{"formula": "VSBr", "sg": "No. 11", "xc": "r²SCAN+rVV10 fit to orders", "magnon bandwidth by the fit to orders [meV]": 514, "Curie-Weiss temperature by the fit to orders [K]": 1094, "mean-field ordering temperature by the fit to orders [K]": 1094}
{"formula": "CrSeI", "sg": "No. 109", "xc": "r²SCAN+rVV10 fit to orders", "magnon bandwidth by the fit to orders [meV]": 121, "Curie-Weiss temperature by the fit to orders [K]": 444, "mean-field Curie temperature by the fit to orders [K]": 444, "spin-wave stiffness by the fit to orders [meV Å²]": 177}
{"formula": "CrSI", "sg": "No. 59", "xc": "r²SCAN+rVV10 fit to orders", "magnon bandwidth by the fit to orders [meV]": 88, "Curie-Weiss temperature by the fit to orders [K]": 346, "mean-field Curie temperature by the fit to orders [K]": 346, "spin-wave stiffness by the fit to orders [meV Å²]": 60}
{"formula": "CrV3O8", "sg": "No. 5", "xc": "r²SCAN+U fit to orders", "magnon bandwidth by the fit to orders [meV]": 133, "Curie-Weiss temperature by the fit to orders [K]": 146, "mean-field Curie temperature by the fit to orders [K]": 209, "spin-wave stiffness by the fit to orders [meV Å²]": 117}
{"formula": "La4NiMn3O12", "sg": "P-1", "xc": "r²SCAN+U fit to orders", "magnon bandwidth by the fit to orders [meV]": 307, "Curie-Weiss temperature by the fit to orders [K]": 1008, "mean-field Curie temperature by the fit to orders [K]": 1043, "spin-wave stiffness by the fit to orders [meV Å²]": 310}
{"formula": "VOBr", "sg": "Pmmn", "xc": "r²SCAN+rVV10 fit to orders", "magnon bandwidth by the fit to orders [meV]": 25, "Curie-Weiss temperature by the fit to orders [K]": -34, "mean-field ordering temperature by the fit to orders [K]": 79}
{"formula": "CrTeI", "sg": "No. 59", "xc": "r²SCAN+rVV10 fit to orders", "magnon bandwidth by the fit to orders [meV]": 98, "Curie-Weiss temperature by the fit to orders [K]": 410, "mean-field Curie temperature by the fit to orders [K]": 410, "spin-wave stiffness by the fit to orders [meV Å²]": 132}
{"formula": "ordered KCrTe1.75Se0.25", "sg": "No. 160", "xc": "r²SCAN+rVV10 fit to orders", "magnon bandwidth by the fit to orders [meV]": 137, "Curie-Weiss temperature by the fit to orders [K]": 580, "mean-field Curie temperature by the fit to orders [K]": 580, "spin-wave stiffness by the fit to orders [meV Å²]": 305}